DFT results

transition-state theory on rev-vdW-DF2//r2SCAN+rVV10 gives the etch step (*Si)2SiF2 + HF(g) + HF(g) → (*Si)SiF3 + *SiH + HF(g) (HF breaking the Si-Si back bond, with a second HF as the proton's relay; once the site has reacted with 1 HF) on mono-H-terminated Si(100)-(2×1) (one H bonded to each dimer atom) (1.18 nm² cell) (remark: r2SCAN+rVV10 missed its lab check on barriers; other bonds change too) a log10 of the rate constant (s⁻¹) from the adsorbed state at 25 °C of -10.8, a log10 of the rate constant (s⁻¹) from the adsorbed state at 250 °C of -1.4 and a log10 of the rate constant (s⁻¹) from the adsorbed state at 600 °C of 3.5.
transition-state theory on HSE06-D3(BJ)//r2SCAN+rVV10 predicts that the reaction C2H5* → H* + C2H4(g) (β-hydride elimination; the group's β H atom goes to a surface Ge atom that is two bonds from its site) at the two atoms of one dimer (Ge-C2H5 and Ge-H) on otherwise clean Si(001)-2×1, with its top layer of Ge (2.36 nm² cell) (remark: not checked against measurements; a spin crossing wasn't calculated; a state with two lone dangling bonds may have a lower, spin-polarized form; the products lie above the transition state) has a log10 k (k in s⁻¹) at 400 °C of -0.5, a log10 k (k in s⁻¹) at 600 °C of 2.7, a log10 k (k in s⁻¹) at 800 °C of 4.8 and a log10 k (k in s⁻¹) at 1000 °C of 6.2.